Compound & Symmetry & Case & Functional & Electron deformation potential [eV] \\
\hline
AuAlTe$_2$ & I$\bar{4}$2d, No. 122 & temperature: 600, bands: hse06, carriers: electrons, doping: 19 & strained cells' levels (r2SCAN, without spin-orbit coupling) & 6.9 \\
TlW$_3$Re$_3$Se$_8$ & R3, No. 146 & temperature: 900, bands: hse06, carriers: electrons, doping: 19 & strained cells' levels (r2SCAN, without spin-orbit coupling) & 0.7 \\